Simulation summary

With r²SCAN, we obtain for HfPt9Zn2 [P4/mmm] a near-Fermi-level density of states (DOS, window half-width ≈ 0.4 eV) of 0.654 states/eV per atom.

With r2SCAN+D3(BJ)-ATM, we obtain for the (10-11) surface of SrAl2Ge2O8 [P-3] (11.9 Å thick film) a surface energy of 1.29 J/m^2.

Calculations on the (100) surface of Nb2Al3 [C2/m] (3.5 Å thick film) with PBEsol+DMFT yield a computed band gap of 0.00 eV.

Calculations on platinum on the silicon site in linzhiite (FeSi2) (doped with 25% platinum) with r²SCAN yield a lattice constant a of 2.660 Å, a unit cell dimension c of 5.403 Å, a mean dopant-site bond length (CN = 5) of 2.515 Å and a relative variation of the volume per atom of 4.230 %.

Calculations on the (010) surface of HfNb2P [Cmcm] (9.8 Å thick film) with r²SCAN yield a surface energy of 2.42 J/m^2.

Calculations on a neutral selenium-site vacancy (site 3 of 9) in Pt5Se9Te [P3m1] (45-atom simulation cell) with OFR2 yield a near-Fermi-level density of states (DOS, window half-width ≈ 0.4 eV) of 0.270 states/eV per atom.

With PBEsol, we obtain for Ba4SiGeO8 [Pm] a formation energy from the elements of -2.79 eV/atom.

Calculations on mercury on the cadmium site in a sheet of CdI2 (1 in every 16 substituted) with HISS yield an EA of 4.08 eV.

With HSE06, we obtain for a neutral carbon-site vacancy in SnSi3C2Ge2 [Fmm2] (32-atom simulation cell) (remark: doubtful: the cells may differ in a second way, such as a distortion that only some of them made, so their differences needn't come from the stated change) a near-Fermi-level density of states (DOS, window half-width ≈ 0.4 eV) of 0.173 states/eV per atom.

Calculations on YNbN2 [Pnma] with r²SCAN yield a lattice constant a of 5.659 Å, a cell length b of 3.249 Å, a unit cell dimension c of 10.96 Å, a calculated density of 6.918 g/cm3, a nearest-neighbor distance averaged over all atoms of 2.179 Å and a separation of the closest pair of atoms of 2.045 Å.

Calculations on Hf2PtAl2 [P4/mbm] with r²SCAN yield a near-Fermi-level density of states (DOS, window half-width ≈ 0.4 eV) of 0.354 states/eV per atom.

With r²SCAN, we obtain for lead on the silver site (13-fold site) in Ag2Cu [P4/nmm] (1 in every 16 substituted) a near-Fermi-level density of states (DOS, window half-width ≈ 0.4 eV) of 0.274 states/eV per atom.

Calculations on a neutral selenium-site vacancy (site 5 of 7) in Hf3Sn2S3Se7 [P3m1] (supercell size: 45 atoms, reference: pure elements) with r2SCAN+rVV10 yield a formation energy E_f of 1.54 eV.

With SevenNet-l3i5+D3(BJ) (machine-learned potential), we obtain for arsenic on the sulfur site (site 2 of 8) in ZrTi2SnS8 [P3m1] (1 in every 24 substituted) a ΔE_sub of 2.20 eV.

Calculations on Ni substituting for Pd in PdTe2 [P-3m1] (1 in 9) with optB88-vdW yield a near-Fermi-level density of states (DOS, window half-width ≈ 0.4 eV) of 0.482 states/eV per atom.

Calculations on the (11-20) surface of RuCo2Ni [P-6m2] (6.4 Å thick film) with r²SCAN yield a nearest-neighbor distance averaged over all atoms of 2.413 Å, a film thickness t from the outermost nuclear positions of 5.165 Å and a separation of the closest pair of atoms of 2.355 Å.

With PBEsol, we obtain for the (001) surface of LiCaSb [Pnma] (12.3 Å thick film) an IP of 2.81 eV.

With r²SCAN, we obtain for a neutral lanthanum-site vacancy (site 3 of 5) in La12Y3In [P4/mmm] (supercell size: 32 atoms, reference: pure elements) (remark: doubtful: the cells may differ in a second way, such as a distortion that only some of them made, so their differences needn't come from the stated change) a formation energy E_f of 1.18 eV.

Calculations on Ti2PtNi2 [P4/mbm] with PBEsol yield a formation energy from the elements of -0.66 eV/atom.

Calculations on a neutral In-on-Sn antisite in SrIn2SnO6 [R3] (40-atom cell, from the pure elements) with LDA (remark: doubtful: it includes the strain energy of another functional's geometry) yield a formation energy E_f of 2.50 eV.

Calculations on the (010) surface of K2S2O5 [P21/m] (9.2 Å film) with HSE06 yield an IP of 6.44 eV.

With r²SCAN, we obtain for K2PdH6 [Fm-3m] a V/N of 14.9 Å³/atom.

Calculations on silver on the zirconium site in ZrTiTe4 [P2/m] (1 in every 4 substituted) with rVV10 yield a lattice constant a of 6.590 Å, a cell length b of 3.903 Å, a unit cell dimension c of 6.893 Å, a mean dopant-site bond length (CN = 6) of 2.952 Å and a relative variation of the volume per atom of -0.531 %.

Calculations on Sc2Ni3Si [P63/mmc] with HSE12 yield a near-Fermi-level density of states (DOS, window half-width ≈ 0.4 eV) of 0.342 states/eV per atom.

Calculations on the (100) surface of IrIn2 [I4/mcm] (12.8 Å thick film) with GAM (remark: doubtful: it includes the strain energy of another functional's geometry) yield a surface energy of 1.07 J/m^2.

With rev-vdW-DF2, we obtain for a neutral rhodium antisite on the indium site in Mg6RhIn2 [P31m] (54-atom simulation cell) a near-Fermi-level density of states (DOS, window half-width ≈ 0.4 eV) of 0.383 states/eV per atom.

Calculations on Ba2Mn2AlIn5 [I4/mmm] with HSE06 (remark: not the ground state; doubtful) yield a transverse wave speed cT in a polycrystalline solid of 1.919 km/s and an elastic Debye temperature θD of 206.3 K.

Calculations on CsNaPH [P3m1] with MACE-MPA-0 (machine-learned potential) yield an isotropic shear modulus μ (Hill approximation) of 10.13 GPa, a VRH-averaged elastic modulus E of 25.02 GPa, an elastic constant C11 of 41.65 GPa, an elastic constant C12 of 13.74 GPa, an elastic constant C13 of 7.80 GPa and an elastic constant C33 of 16.47 GPa.

Calculations on a neutral Ga-on-Tl antisite (site 1 of 2) in YTl2GaI6 [R3] (30-atom cell, from the pure elements) with SevenNet-l3i5 (machine-learned potential) yield a formation energy E_f of 0.78 eV.

Calculations on silicon on the iron site (next to 8 Fe) in D03 Fe3Ga (doped with 4.17% silicon) with PBEsol yield a lattice constant a of 5.658 Å, a mean dopant-site bond length (CN = 8) of 2.390 Å and a relative variation of the volume per atom of -0.438 %.

With PBEsol, we obtain for AuSnBi [P3m1] a near-Fermi-level density of states (DOS, window half-width ≈ 0.4 eV) of 0.521 states/eV per atom.

Calculations on MnFeCo2Ni4 [C2/m] with BEEF-vdW yield a near-Fermi-level density of states (DOS, window half-width ≈ 0.4 eV) of 1.044 states/eV per atom, a spin polarisation near the Fermi level of -22.21 % and a maximum local spin moment of 2.960 μB.